Q: What does r²SCAN give for Al₃Cu₂NiSc₃ (P6̄2m, #189)?
A: The average Bader volume of Sc is 11.3 Å^3, the average Bader volume of Ni is 25.7 Å^3, the average Bader volume of Cu is 23.4 Å^3 and the average Bader volume of Al is 13.3 Å^3.

Task: estimate the r2SCAN+rVV10 result for La₃BaTe₄ (Cmmm, #65).
Answer: average Bader volume of Ba 27.6 Å^3, average Bader volume of La 25.4 Å^3 and average Bader volume of Te 45.2 Å^3

Q: What does r2SCAN+rVV10 give for Cs3Na3PbBr8 (R-3m)?
A: The average Bader volume of Cs is 38.7 Å^3, the average Bader volume of Na is 10.0 Å^3, the average Bader volume of Pb is 25.4 Å^3 and the average Bader volume of Br is 43.6 Å^3.

Q: What does r²SCAN give for BeHfSi (P6₃/mmc, #194)?
A: The average Bader volume of Hf is 13.9 Å^3, the average Bader volume of Be is 3.4 Å^3 and the average Bader volume of Si is 24.7 Å^3.

Q: What does r2SCAN+rVV10 give for GaHgCl₃ (P2₁, #4)?
A: The average Bader volume of Hg is 29.0 Å^3, the average Bader volume of Ga is 12.7 Å^3 and the average Bader volume of Cl is 28.3 Å^3.

Task: estimate the r2SCAN+rVV10 result for Ag6ReBr12 (R-3).
Answer: average Bader volume of Ag 20.2 Å^3, average Bader volume of Re 14.6 Å^3 and average Bader volume of Br 30.8 Å^3

Task: estimate the r²SCAN result for ThCo2P2 (P4/nmm).
Answer: average Bader volume of Th 19.3 Å^3, average Bader volume of Co 11.5 Å^3 and average Bader volume of P 15.6 Å^3

Task: estimate the r²SCAN result for AuMg₅ (Cmcm, #63).
Answer: average Bader volume of Mg 15.9 Å^3 and average Bader volume of Au 47.8 Å^3

Q: What does r2SCAN+rVV10 give for C₁₈H₁₀Cl₂N₂O₂ (P1̄, #2)?
A: The average Bader volume of C is 9.5 Å^3, the average Bader volume of H is 5.2 Å^3, the average Bader volume of O is 17.1 Å^3, the average Bader volume of N is 13.2 Å^3 and the average Bader volume of Cl is 29.4 Å^3.

Task: estimate the r²SCAN result for RuTiSr₂O₆ (P4/mmm, #123).
Answer: average Bader volume of Sr 15.6 Å^3, average Bader volume of Ti 6.7 Å^3, average Bader volume of Ru 10.1 Å^3 and average Bader volume of O 12.1 Å^3

Task: estimate the r²SCAN result for Ga₄Ru₅V (P4/mmm, #123).
Answer: average Bader volume of V 8.9 Å^3, average Bader volume of Ru 16.4 Å^3 and average Bader volume of Ga 10.9 Å^3

Q: What does r²SCAN give for Al₃AgY₃ (C2/m, #12)?
A: The average Bader volume of Y is 18.3 Å^3, the average Bader volume of Ag is 29.7 Å^3 and the average Bader volume of Al is 27.2 Å^3.

Q: What does r²SCAN give for Zn₂RuMg (P4/mmm, #123)?
A: The average Bader volume of Mg is 5.3 Å^3, the average Bader volume of Ru is 21.0 Å^3 and the average Bader volume of Zn is 15.5 Å^3.

Q: What does r²SCAN give for PtBaAs₂ (Cmcm, #63)?
A: The average Bader volume of Ba is 25.4 Å^3, the average Bader volume of Pt is 22.6 Å^3 and the average Bader volume of As is 23.0 Å^3.

Q: What does r2SCAN+rVV10 give for MoNb₃Se₈ (Pm, #6)?
A: The average Bader volume of Nb is 13.7 Å^3, the average Bader volume of Mo is 14.6 Å^3 and the average Bader volume of Se is 25.8 Å^3.

Q: What does r²SCAN give for GaPdIrMg (F4̄3m, #216)?
A: The average Bader volume of Mg is 4.8 Å^3, the average Bader volume of Ir is 22.8 Å^3, the average Bader volume of Pd is 18.2 Å^3 and the average Bader volume of Ga is 11.8 Å^3.

Task: estimate the r²SCAN result for Rh₃RuLa₂Ge₄ (P4̄m2, #115).
Answer: average Bader volume of La 21.2 Å^3, average Bader volume of Ru 18.7 Å^3, average Bader volume of Rh 18.9 Å^3 and average Bader volume of Ge 17.3 Å^3

Q: What does r2SCAN+rVV10 give for YAsS₃ (Ama2, #40)?
A: The average Bader volume of Y is 15.7 Å^3, the average Bader volume of As is 21.2 Å^3 and the average Bader volume of S is 32.5 Å^3.

Q: What does r²SCAN give for Fe3Al9Si (P63/mmc)?
A: The average Bader volume of Fe is 24.1 Å^3, the average Bader volume of Al is 10.0 Å^3 and the average Bader volume of Si is 16.2 Å^3.

Q: What does r²SCAN give for Ba2ScTcO6 (C2/m)?
A: The average Bader volume of Ba is 22.7 Å^3, the average Bader volume of Sc is 8.2 Å^3, the average Bader volume of Tc is 9.4 Å^3 and the average Bader volume of O is 13.3 Å^3.

Task: estimate the r²SCAN result for AuKCs₂F₆ (Fm3̄m, #225).
Answer: average Bader volume of Cs 35.5 Å^3, average Bader volume of K 17.6 Å^3, average Bader volume of Au 14.8 Å^3 and average Bader volume of F 16.0 Å^3

Q: What does r²SCAN give for SrPtGe (P213)?
A: The average Bader volume of Sr is 20.1 Å^3, the average Bader volume of Pt is 30.7 Å^3 and the average Bader volume of Ge is 22.0 Å^3.

Task: estimate the r²SCAN result for PtPd₃Ca₄ (P4/mmm, #123).
Answer: average Bader volume of Ca 13.2 Å^3, average Bader volume of Pd 28.6 Å^3 and average Bader volume of Pt 31.6 Å^3

Task: estimate the r²SCAN result for K₂In₂B₂P₄O₁₈H₂ (P1̄, #2).
Answer: average Bader volume of K 19.3 Å^3, average Bader volume of In 11.4 Å^3, average Bader volume of H 2.7 Å^3, average Bader volume of B 1.1 Å^3, average Bader volume of P 2.7 Å^3 and average Bader volume of O 15.5 Å^3